DFT results

According to r²SCAN+rVV10, the band of the O-H stretch of hydrogen-bonded OH bonded to Si (the highest in wavenumber of 3 such; one mode per cell) at the reacting site after the step O-H* + Si(nPr)(OMe)3 → O-Si(OMe)3* + C3H8 on α-cristobalite SiO2(101) with 4.9 single silanols per nm² (1.6 nm² cell) (remark: such values missed their lab check in r2SCAN+rVV10; the product may have lower forms) has a harmonic wavenumber of 3620 cm-1 and a harmonic wavenumber with D in place of H of 2637 cm-1.